DFT results

With r2SCAN, we obtain for arsenopyrite-type RuSbTe a compression modulus of 114 GPa. With r2SCAN+U, we obtain for Cu16ScIn7O32 (C2, monoclinic) a compression modulus of 176 GPa.